Computed values

Crystal; Space group; System; Method; Remark; A_iso(⁶⁹Ga) [MHz]; ⁶⁹Ga anisotropic hyperfine parameter b (A∥ = a + 2b) [MHz]
wurtzite GaN; P63mc; Mn on Ga's site next to Sn on Ga's site, charge +1, spin 2, about C1 symmetry, nucleus: Ga with 4 N at 1.94 to 1.95 Å, 3.18 Å from the atom with the most spin; DD-PBE0 on HSE06 geometries; the isotropic part lacks core polarization; 17.0; 1.27
beta-Ga2O3; C2/m; In on Ga's site next to a vacancy of Ga, charge -1, spin 1, on the Ga site with 4 O at a mean 1.84 Å and the Ga site with 6 O at a mean 2.00 Å, about Cs symmetry, nucleus: Ga with 6 O at 1.97 to 2.00 Å, part of the defect, 3.78 Å from the atom with the most spin; r²SCAN on HSE06 geometries; "the isotropic part lacks core polarization; in a test radical the isotropic part was over 25% off the all-electron value"; -4.44; 0.37